Simulation summary

Formula & Symmetry & System & measured & Theory & Formation energy [eV per atom] \\
\hline
LaB3N4 & P-6m2 & - & - & r2SCAN & -1.32 \\
SrLuMoH7 & P3m1, trigonal & - & - & r2SCAN & -0.37 \\
BeSbBr4 & P-42c, tetragonal & - & - & r²SCAN+rVV10 & -0.81 \\
Te7O12F4 & P1 & - & - & r²SCAN+rVV10 & -1.36 \\
K3Bi2(PO4)3 & C2/c, monoclinic & - & - & r2SCAN & -2.26 \\
Ba3SrIrPt3 & P6_3/mmc, hexagonal & - & - & r²SCAN+rVV10 & -0.67 \\
Th2RhAu & Fm-3m, cubic & - & - & r2SCAN & -0.61 \\
Li4CuAlSi2 & P-4m2, tetragonal & - & - & r²SCAN+rVV10 & -0.27 \\
CuInGeS4 & I-4 & - & - & r²SCAN+rVV10 & -0.54 \\
K3Ba2Bi3 & I-42m & - & - & r²SCAN+rVV10 & -0.78 \\
AgHgSbI6 & R3, rhombohedral & - & - & r²SCAN+rVV10 & -0.32 \\
La4Ge3 & I-43d & - & - & r2SCAN & -0.98 \\
Sr3GaN3 & P6_3/m, hexagonal & - & - & HSE06 & -0.61 \\
CsCu3S2 & P-3m1, trigonal & - & - & HSE06 & -0.69 \\
ScAl3C3 & P63/mmc & - & - & r²SCAN+rVV10 & -0.51 \\
Zn2I3Cl & P2221 & - & - & r²SCAN+rVV10 & -0.84 \\
Rh3Pb & Pm-3m, cubic & - & - & r2SCAN & 0.06 \\
CaAg2O4 & I4_1/a, tetragonal & - & - & HSE06 & -0.82 \\
Li2BaSnSe4 & I-42m & - & - & r²SCAN+rVV10 & -1.36 \\
SrS2 & C2/c & - & - & r2SCAN & -1.62 \\
chalcopyrite copper aluminum telluride & - & - & - & HSE06 & -0.51 \\
Li4Ge2I7Br & Pm & no spin & - & r2SCAN & -0.93 \\
BaAu & Fm-3m, cubic & - & - & r2SCAN & -0.76 \\
WI4Cl2 & P-1, triclinic & - & - & r²SCAN+rVV10 & -0.43 \\
Mg2ZnWN4 & I-42m & - & - & r2SCAN & -0.82 \\
ThCuSn & P-6m2 & - & - & r2SCAN & -0.50 \\
ordered Cs0.5Li0.5BeCl3 & P1, triclinic & - & - & r²SCAN+rVV10 & -1.97 \\
Zr4Ni3AuPb4 & P-43m & - & - & r2SCAN & -0.44 \\
Li3YBi2Se2S4 & P-3m1 & - & - & r2SCAN & -1.26 \\
LiCuZrS3 & P21/m & - & - & r²SCAN+rVV10 & -1.40 \\
LiHBrCl & Pmn2_1, orthorhombic & - & - & r2SCAN & -1.15 \\
rock-salt neodymium monoselenide & - & - & formation enthalpy -359.82 kJ/mol & r²SCAN+rVV10 & -2.13 \\